clean NiSi(010) surface (indexed in Pnma with b as the shortest axis), surface Ni atom (bonded to 6 Si, and to Ti of the adsorbate; 1.5 Å below the adsorbate-free surface's top heavy atom; one of 2 alike) beside intact adsorbed TiI4, coverage 0.89 per nm² by r2SCAN+rVV10 (remark: the thin slab distorts; the surface is metastable, as it has a lower form; partly dissociated, with a bond stretched by over 18%; at best metastable, as a reacted form is lower) => shortest bond length Ni-Si 2.30 Å, longest bond length Ni-Si 2.48 Å, bond length Ni-Ti (to the adsorbate) 3.16 Å